Crystal & Symmetry & Functional & Remark & B/G ratio & Compressional wave velocity [km/s] & vt [km/s] & Debye-averaged speed of sound [km/s] & θD [K] & Amorphous limit of the lattice thermal conductivity [W/(m·K)] \\
\hline
In₂STe₃Zn & P1 & r2SCAN+rVV10 & - & 1.86 & 3.23 & 1.81 & 2.01 & 191 & 0.39 \\
Si₃Y₂Zn & Imm2 & DFT (r2SCAN) & metallic, and in good metals electrons carry most of the heat & 1.47 & 6.19 & 3.70 & 4.09 & 456 & 1.1 \\
B₂InLi₃O₆ & P2₁/c & DFT (r2SCAN) & - & 1.88 & 6.52 & 3.64 & 4.05 & 565 & 1.7 \\
C₃Ti₅V & C2/m & DFT (r2SCAN) & metallic, and in good metals electrons carry most of the heat & 1.69 & 8.77 & 5.04 & 5.60 & 714 & 1.9 \\
La2Se2S & Cmc21 & r2SCAN+rVV10 & - & 2.35 & 4.14 & 2.16 & 2.42 & 237 & 0.51 \\
AsCa₂MgP & Cmc2₁ & DFT (r2SCAN) & - & 1.51 & 5.65 & 3.35 & 3.71 & 381 & 0.82 \\
monoclinic Ag₃O₄V & - & DFT (r2SCAN) & - & 5.35 & 3.75 & 1.45 & 1.65 & 201 & 0.62 \\
BrCl₄K₅ & C2/m & r2SCAN+rVV10 & - & 1.91 & 3.93 & 2.18 & 2.43 & 230 & 0.47 \\
Al₂CrO₅ & C2/c & r2SCAN+U & - & 1.70 & 9.84 & 5.65 & 6.28 & 896 & 2.7 \\
Cu₄Ga₂ScTi & P4/mmm & DFT (r2SCAN) & metallic, and in good metals electrons carry most of the heat & 2.50 & 5.29 & 2.70 & 3.03 & 376 & 1.0 \\
C₂₀H₁₀CoN₁₂ & P1̄ & r2SCAN+rVV10 & - & 2.22 & 3.86 & 2.05 & 2.29 & 303 & 0.87 \\
Fe₆GaIr & R3̄m & DFT (r2SCAN) & metallic, and in good metals electrons carry most of the heat & 2.59 & 5.24 & 2.65 & 2.97 & 380 & 1.1 \\